tetragonal CeCoSi in No. 129 by GGA-PBEsol (remark: doubtful) -> density of states within about 0.2 eV of the Fermi energy 1.626 states/eV per atom
C49 zirconium disilicide, +1.5% uniaxial strain along [100] by r²SCAN (remark: doubtful: the k-mesh, or the interpolation on it, may be too coarse) -> density of states within about 0.2 eV of the Fermi energy 0.246 states/eV per atom
cubic Ru3Ta in No. 221, on the lattice of VRu3 by HISS -> density of states within about 0.2 eV of the Fermi energy 0.751 states/eV per atom, Fermi velocity averaged over the Fermi surface 6.876 10⁵ m/s, G_VRH 172.6 GPa, Young's modulus E in the Hill approximation 461.3 GPa, C11 580.0 GPa, C12 415.1 GPa
Pt2NbGe2 in I4/mmm by HSE -> density of states within about 0.2 eV of the Fermi energy 0.688 states/eV per atom
tetragonal AlCo2GeMn2Ti2 in No. 115, on the lattice of Ti2Mn2Ir2AlGe by GGA-PBEsol -> density of states within about 0.2 eV of the Fermi energy 1.024 states/eV per atom, near-E_F spin polarization -68.60 %, maximum local spin moment 0.436 μ_B
L10 FeNi in No. 123, at 8 GPa by WC -> density of states within about 0.2 eV of the Fermi energy 0.646 states/eV per atom, Fermi velocity averaged over the Fermi surface 4.401 10⁵ m/s, near-E_F spin polarization -12.78 %, maximum local spin moment 2.432 μ_B [experimental value: Fe0.5Ni0.5 (alloy, Fm-3m) at ambient pressure: ordered moment 2.6 μB (for Fe, neutron diffraction and magnetometry)]
tetragonal BiCuSb in No. 107 by r2SCAN+D3(BJ) (remark: doubtful) -> density of states within about 0.2 eV of the Fermi energy 0.393 states/eV per atom, Fermi velocity averaged over the Fermi surface 10.81 10⁵ m/s
MgCeNi2P2 in P-3m1 by PBEsol+SOC -> density of states within about 0.2 eV of the Fermi energy 0.807 states/eV per atom
tetragonal NiTa4 in No. 87, on the lattice of Ta4Rh by r²SCAN -> density of states within about 0.2 eV of the Fermi energy 1.052 states/eV per atom
tetragonal PtY2Zn in No. 123 by AM05 -> density of states within about 0.2 eV of the Fermi energy 0.608 states/eV per atom, Fermi velocity averaged over the Fermi surface 4.495 10⁵ m/s
trigonal Al2Rh2Si in No. 164 by r²SCAN -> density of states within about 0.2 eV of the Fermi energy 0.366 states/eV per atom, G_VRH 78.48 GPa, Young's modulus E in the Hill approximation 205.8 GPa, C11 279.1 GPa, C12 153.1 GPa, C13 117.6 GPa
tetragonal Co2FeGa3 in No. 123 by MVS (remark: doubtful: the cells may be in different spin or electronic states, so their differences needn't come from the stated change) -> density of states within about 0.2 eV of the Fermi energy 0.787 states/eV per atom, near-E_F spin polarization -36.41 %, maximum local spin moment 2.305 μ_B
monoclinic AsCuSe in No. 11, on the lattice of AgAsSe by GGA-PBEsol -> density of states within about 0.2 eV of the Fermi energy 0.200 states/eV per atom
orthorhombic Al5Co3Ti in No. 44, on the lattice of TiPt3Al5 by OFR2 -> density of states within about 0.2 eV of the Fermi energy 0.858 states/eV per atom
tetragonal CaCoSn2 in No. 129, at 6 GPa by r2SCAN+rVV10 -> density of states within about 0.2 eV of the Fermi energy 0.620 states/eV per atom
cubic BRhRuTi in No. 216 by MS2 -> density of states within about 0.2 eV of the Fermi energy 0.113 states/eV per atom